crystal & space group & functional & result \\
\hline
CaNiF6 & R-3m & r2SCAN & atomic volume 11.2 Å³/atom \\
Pd$_3$SrGe$_2$ & No. 191 & r2SCAN & atomic volume 18.8 Å³/atom \\
Fe$_4$KO$_7$ & No. 149 & r²SCAN+U & largest atom-resolved magnetic moment 3.81 μB; μ$_{0M}$ 0.00 T; absolute value of the spin polarization at E$_F$ 0.0 %; energy of the lowest non-ferromagnetic order relative to the ferromagnetic state -260.9 meV per magnetic atom \\
CdBaLi$_2$As$_2$ & No. 26 & HSE06 & theoretical E$_g$ (direct) 1.06 eV \\
Li3MnP2 & I-42d & r2SCAN & theoretical electronic band gap 0.00 eV \\
MnCrAs & No. 129 & r2SCAN & E$_f$ -0.30 eV per atom \\
CoYC$_2$ & No. 38 & r2SCAN & crystal density 5.98 g/cm3; atomisation energy per atom 6.40 eV per atom; electronic DOS g(E$_F$) 0.351 per eV per atom \\
Ag$_2$SrSi$_2$ & No. 139 & r2SCAN & incompressibility 78 GPa \\